First-principles data

r2SCAN molecular dynamics run on bare (111)-oriented Cu₂O surface, recoil ejection of Cu from the surface, one trajectory with 4.418 eV imparted along the outward normal to Cu lying 1.23 Å below the uppermost atom and held to the surface by 1 Cu-O bond, 1.24 nm² surface cell at 0 K (remark: may be off, as the trajectory didn't conserve energy well) finished: magnetic moment within the Cu's atomic spheres (at 15.23 fs) = 0.00 μB, magnetic moment within the Cu's atomic spheres (at 31.24 fs) = 0.00 μB, magnetic moment within the Cu's atomic spheres (at 45.57 fs) = 0.00 μB, magnetic moment within the Cu's atomic spheres (at 63.57 fs) = 0.00 μB, magnetic moment within the Cu's atomic spheres (at 84.57 fs) = 0.00 μB, magnetic moment within the Cu's atomic spheres (at 108.57 fs) = 0.00 μB
TASK on r2SCAN+rVV10 geometries run on 2H-phase MoS₂ (P63/mmc) with 6.25% substitution of Se for S (dopant density 2.3×10²¹ cm⁻³), non-SOC calculation, bulk layered phase, ordered array of charge-neutral dopants, undoped lattice constants from r2SCAN+rVV10 (remark: not checked against measurements) finished: dopant scattering potential for electrons (rms matrix element times cell volume, between states 1.14 Å⁻¹ apart and 0.02 eV from the band edge) = 6 eV Å³
r2SCAN run on amorphous InGaZnO_x (In/Ga/Zn molar ratio 3/2/1), O atom (of a hydroxyl; neighbours Ga at 1.92 Å (which has 5 O), In at 2.21 Å (6 O); H at 0.968 Å; 0.97 Å from the defect) at interstitial H (charge -1; as a hydroxyl; nearest metals Ga at 2.4 Å, In at 2.8 Å, Zn at 2.9 Å, Zn at 3.0 Å and Ga at 3.6 Å) (remark: not checked against measurements; a learned potential made the glass; it may ionize in a larger cell; metals trap two of the electrons, and in HSE06 such forms are almost never as stable as charge +1; includes a lasting rearrangement of the glass; without the cell's charged background, about 0.2 eV higher per unit of positive charge; with the core hole its sign may differ) finished: initial-state O 1s binding-energy shift (relative to its element's mean in the defect-free film) = 0.86 eV, initial-state O 1s binding-energy shift (relative to the same atom without the defect) = 1.22 eV
RPBE on r2SCAN+rVV10 geometries run on a shorted capacitor of polar (Pca21) Hf0.5Zr0.5O2 (001) between W(110) electrodes, 8 cation planes thick, ordered alloy, bcc W strained to fit the film, abrupt single-domain model, polarization counted from cubic fluorite, polarized from bottom to top, with one added O atom between cation planes 3 and 4 from the bottom, one per 79 Å², neutral cell (remark: not checked against measurements) finished: formation energy of the added O (relative to O2 at 0 K, uncorrected) = 1.91 eV
rev-vdW-DF2 run on bare (11̄02) surface of α-Al₂O₃, ordered monolayer of the thiol C18H38S (R-SH → RS* + H*, R = octadecyl, H* on a surface anion) (remark: not checked against measurements; a small difference, which magnifies errors) finished: reaction energy per added molecule (on going from 2.74 to 4.11 per nm², negative if favourable) = -3.3 eV
DD-r2SCAN run on wurtzite AlN in P63mc, Os on Al's site, net spin 1 μB at charge 0 and 2 μB at charge -1 (remark: such barriers missed their lab check, and real ones can be far lower) finished: classical capture barrier from the configuration-coordinate curves (electron capture at charge 0) = 0.97 eV, Marcus capture barrier (electron capture at charge 0) = 0.91 eV
r2SCAN run on nickel disilicide in Fm3̄m, hydrogen trapped by the nickel vacancy (remark: not checked against measurements) finished: log10 of the vacancies per host atom needed to trap half of the H (100 °C) = -11.1, log10 of the vacancies per host atom needed to trap half of the H (400 °C) = -6.6, log10 of the vacancies per host atom needed to trap half of the H (800 °C) = -4.3
r2SCAN run on excess Mo atom in non-crystalline Ta₅₀Si₂₀N₃₀, inserted into the largest voids, then relaxed, average over sites (remark: this method missed its lab check; a learned potential made the glass; the glass settled further at some sites; a lower path may be missing; an estimate, as the glass settled further at some sites; single hops understate the barrier to diffusion) finished: solution energy at the easiest hop's saddle (against bulk Mo) = 2.24 eV
HSE06 run on HfZrO4 in Pc, F on O's site next to W on Hf's site, polar orthorhombic phase, Hf and Zr in alternate (001) planes, charge 0, spin 3/2, on the O site with 2 Hf and 1 Zr at a mean 2.11 Å, about C1 symmetry, nucleus: O with 2 Zr at 2.01 to 2.14 Å and 1 W at 2.06 Å, 2.06 Å from the atom with the most spin finished: principal ¹⁷O hyperfine value (smallest in size) = 2.87 MHz, principal ¹⁷O hyperfine value (middle in size) = -3.38 MHz, principal ¹⁷O hyperfine value (largest in size) = -3.58 MHz, core-polarization part of the isotropic ¹⁷O hyperfine coupling = 1.46 MHz
r2SCAN run on gallium(III) arsenide in F4̄3m, Ga-site Sn at the Ga core of the 90° Lomer dislocation, Burgers vector 1/2⟨110⟩, line along ⟨110⟩, glide plane (001), core structure: 5/7 ring, one defect per 16.0 Å of line (remark: this method missed its lab check in Si; includes the potential of a charged line, which depends on the cell; the crystal between the cell's cores is strongly sheared) finished: binding energy to the dislocation (positive if they attract, Fermi level 0.24 eV above the valence band) = 0.80 eV, binding energy to the dislocation (positive if they attract, Fermi level 0.37 eV above the valence band) = 0.80 eV
RPBE//rev-vdW-DF2 run on NO adsorbed on Rh(111) precovered with 2.5 Me-amd per nm², 1.57 nm² cell, Me-amd: N,N'-dimethylacetamidinate (remark: the same calculation in rev-vdW-DF2 missed its lab check on clean surfaces; the clean surface's cell may differ in width) finished: change in adsorption energy from the clean surface (positive if weaker) = 0.00 eV
optB86b-vdW run on an antiparallel bilayer of MgCl2 on GaS in AbbA CbA stacking, sites lettered from the bottom, anions in capitals, strained to a common lattice (remark: not checked against measurements) finished: energy relative to AbbA BaC stacking = -0.58 meV per unit cell, interlayer spacing between the facing atomic planes = 3.122 Å, electrostatic potential step (vacuum above minus below) = 116.8 mV, interlayer shear mode of rigid layers = 18.6 cm-1, interlayer breathing mode of rigid layers = 37.4 cm-1
DD-r2SCAN + one-dimensional multiphonon theory with HSE06 coupling run on wurtzite GaN in P63mc, S on N's site next to interstitial H, net spin 1 μB at charge +1 and 0 μB at charge 0, in a metastable form at charge +1 (remark: one charge is never the lowest (negative U); the pair isn't bound at some charges; from an extrapolated curve; other routes probably dominate; such values missed their lab check badly, and real capture can be far faster) finished: direct multiphonon capture cross-section at 300 K (electron capture at charge +1) = 2e-15 cm²
r2SCAN run on amorphous In₂O₃, O atom (bonded to 4 In; 3.31 Å from the defect) at interstitial H (charge -1; as a hydroxyl; nearest metals In at 2.5 Å, In at 2.6 Å, In at 2.6 Å, In at 2.7 Å and In at 3.0 Å) (remark: not checked against measurements; a learned potential made the glass; it may ionize in a larger cell; metals trap two of the electrons, and in HSE06 such forms are almost never as stable as charge +1; includes a lasting rearrangement of the glass; without the cell's charged background, about 0.2 eV higher per unit of positive charge; with the core hole its sign may differ) finished: initial-state O 1s binding-energy shift (relative to its element's mean in the defect-free film) = 0.24 eV, initial-state O 1s binding-energy shift (relative to the same atom without the defect) = -0.10 eV
PW6B95-D3(BJ)//ωB97X-D3(BJ) run on gas-phase formation of Hf(NH₂)₄ and CH₃OH from Hf(CH₃O)(NH₂)₃ and NH₃ by protonolysis (remark: the same calculation in ωB97M-V missed its lab check on activation energies; the saddle lies below the separated products) finished: activation enthalpy at 298 K (from separated reactants, singlet path) = 42.7 kJ/mol
optB88-vdW//rev-vdW-DF2 run on surface decomposition of CH₃CH(CH₂)NC(CH₃)NC(CH₃)CH₃* to CH₃C(CH₃)NC(CH₃)NCH(CH₂)CH₂* + H* on the Al termination of NiAl(100) (remark: not checked against measurements) finished: reaction energy (each species adsorbed separately) = -0.60 eV
BEEF-vdW on rescaled rev-vdW-DF2 geometries run on single scandium atom substituted into the niobium lattice 4.6 Å beneath the (110) face (remark: the same calculation in rev-vdW-DF2 missed its lab check on pure metals) finished: substitution energy (Sc taken from solid Sc, Nb returned to solid Nb) = 0.60 eV
RPBE run on P monomer on Mg(0001) (remark: the same calculation in r2SCAN+rVV10 missed its lab check on barriers) finished: hopping diffusion barrier in the easiest direction = 0.177 eV
HISS run on hexagonal lanthana in P3̄m1, F atom occupying an O lattice site, O site type: 6 × La at mean 2.73 Å, spin polarization 1 μB at q = 0 and 0 μB at q = -1, metastable minimum used for q = -1 (remark: the host also self-traps holes; such values missed their lab check) finished: emission width at 0 K (hole capture at charge -1) = 0.43 eV
rev-vdW-DF2 run on the reaction BH3* + I* → BH2* + HI* on Mo(110) precovered with 6.2 I per nm², 1.12 nm² cell (remark: this method missed its lab check on clean surfaces' barriers; the barrier may be too high, as the path starts above the reactants' lowest state) finished: activation barrier from the separately adsorbed reactants = 2.12 eV, reverse activation barrier from the separately adsorbed products = 0.36 eV
RPBE run on single Zr adatom at an A step (with a square microfacet) of Ru(0001) finished: energy at the step's foot relative to the terrace = -1.017 eV
r2SCAN+rVV10 run on dimerized Ge(100) slab (2×1 reconstruction, one terminal H per dimer atom), band of the antisymmetric Hf-N stretch of N bonded to two C and Hf (mixed with the rock of CH3 bonded to N; symmetric N-C stretch of CH3 bonded to N; 2 modes per cell) at the reacting site after the step Ge-H* + Hf(NMe2)4 → Ge-Hf(NMe2)3* + HNMe2, simulation cell of 1.3 nm² (remark: the product may have lower forms) finished: harmonic wavenumber (intensity-weighted mean) = 547 cm-1, harmonic wavenumber with D in place of H = 486 cm-1
PBEsol ΔSCF on r2SCAN+rVV10 geometries run on bare Si₀.₅Ge₀.₅(100) in the p(2×2) buckled-dimer reconstruction, O atom (in C5MoO5; bonded to C; one of 5 alike) of reacted Mo(CO)6 (split into C5MoO5 (on Ge and Si) and CO (on Si)), surface coverage 0.82 nm⁻² (remark: not checked against measurements; one random arrangement of the alloy; other products may be lower; less sure, as electrons probably drifted into a level that the hole pulls down) finished: core-level O 1s binding-energy shift (relative to O bonded to C in gaseous hexacarbonylmolybdenum) = -1.98 eV
r2SCAN with half a core hole run on amorphous InGaZnO_x (In/Ga/Zn molar ratio 2/3/1), O atom (neighbours Ga at 1.92 Å (which has 5 O), Ga at 1.94 Å (5 O), Zn at 2.03 Å (4 O), In at 2.43 Å (6 O)), quenched structure 1, no defects, broadening of 1 eV, energy axis shifted so the ZnO peak matches experiment (remark: not checked against measurements; a learned potential made the glass) finished: peak cross-section of the O K-edge absorption (1st of 4 peaks) = 1.22 Mb, peak cross-section of the O K-edge absorption (2nd of 4 peaks) = 0.74 Mb, peak cross-section of the O K-edge absorption (3rd of 4 peaks) = 0.78 Mb, peak cross-section of the O K-edge absorption (4th of 4 peaks) = 0.61 Mb
r2SCAN+rVV10 run on Nb_4 on O-terminated TiN(111), O filling every site of the next N layer, lowest-energy geometry found, no chemical reaction with the support (remark: this method missed its lab check; rests on an intact structure that is metastable against reacting with the surface; an idealized termination) finished: binding energy per atom against isolated adatoms (positive if bound) = -0.08 eV, energy to detach one atom as an isolated adatom = 0.20 eV, energy per atom relative to the bulk metal = 1.89 eV, binding energy per atom against free atoms (positive if bound) = 4.87 eV
HSE06 on r2SCAN geometries run on amorphous InGaZnO_x (In/Ga/Zn molar ratio 2/1/3), Zn atom (neighbours O at 2.01, 2.01, 2.04, 2.11 and 2.16 Å; nearest metal Zn at 2.92 Å; 2.62 Å from the defect) at interstitial H (charge +1; as a hydroxyl; nearest metals Zn at 2.3 Å, Zn at 2.5 Å, Zn at 2.5 Å, Zn at 2.6 Å and Ga at 2.8 Å) (remark: such values missed their lab check; a learned potential made the glass) finished: quadrupole coupling C_Q of ⁶⁷Zn = 13.9 MHz, field-gradient asymmetry η = 0.75
r2SCAN ΔSCF on HSE06 geometries run on heterostructure of SiO₂ on 4H-SiC with (11̄00) substrate orientation, Si atom (bonded to 4 O at 1.59 to 1.77 Å; 3.9 Å from the defect's centre; 3.0 Å into the amorphous SiO2 from the interface) at an O vacancy (charge +2; 4.6 Å into the amorphous SiO2 from the interface) in a stack (remark: atoms' shifts narrowly missed their lab check; one small model of the interface; atoms move off their sites; the frozen core made Si's shifts 12% too large in test molecules; not converged with the cell's size) finished: core-level Si 2p binding-energy shift (relative to the same atom without the defect) = 1.06 eV
PBEsol on r2SCAN geometries run on hafnium monocarbide in Fm3̄m, Sb diffusion by exchange with a vacancy, Hf-site species + V_Hf pair, chemical-potential range cut off by elemental precipitation or spontaneous vacancies, stability against other compounds not imposed (remark: the same calculation in r2SCAN missed its lab check; a lower path may be missing; diffusion in real samples may be far faster) finished: activation energy of diffusion with equilibrium vacancies (Hf-rich) = 11.44 eV, activation energy of diffusion with equilibrium vacancies (C-rich) = 10.22 eV
RPBE on rescaled r2SCAN geometries run on tantalum mononitride in Fm3̄m, suspended 0.61 nm diameter [100]-oriented nanowire, Ta₆N₆ per period, 12 atoms in total (remark: this method missed its lab check on elements' work functions; partly reconstructed from the ideal cut) finished: work function = 3.24 eV
ωB97X-D3(BJ) run on gaseous Ti(MeCp)H3, name: trihydrido(methylcyclopentadienyl)titanium finished: Hirshfeld charge on the Ti atom = 0.36 e, Hirshfeld charge on the methylcyclopentadienyl ligand = 0.12 e, Hirshfeld charge on each lone H on the central Ti = -0.16 e
rev-vdW-DF2 run on hydroxylated monoclinic HfO₂(1̄11) with terminal and bridging OH densities of 2.3 and 2.3 nm⁻² respectively, band of the O-H stretch of OH bonded to Hf (one mode per cell) at the reacting site before the step O-H* + O-Hf(OH)3* → (O)2Hf(OH)2* + H2O (earlier: HfCl4 binds at O-H and loses Cl as HCl, then H2O replaces the grafted group's Cl with OH, releasing HCl (three times)), simulation cell of 1.3 nm² (remark: such values missed their lab check in r2SCAN+rVV10) finished: harmonic wavenumber = 3822 cm-1
r2SCAN ΔSCF on r2SCAN+rVV10 geometries run on bare β-Si3N4(10-10), surface N atom (bonded to 3 Si; 2.0 Å below the adsorbate-free surface's top heavy atom) beside reacted ZrCl4 (split into Cl2Zr (on N and Si) and 2 × Cl (on Si)), coverage 0.76 per nm² (remark: its lab check passed, but had no case like this; other products may be lower) finished: core-level N 1s binding energy (from the vacuum level of the adsorbate-free surface, calibrated to one measured line) = 403.68 eV, core-level N 1s binding-energy shift (relative to the substrate's own line) = 0.17 eV, initial-state part of the N 1s shift (relative to the substrate's own line) = 0.35 eV, final-state (screening) part of the N 1s shift (relative to the substrate's own line) = -0.18 eV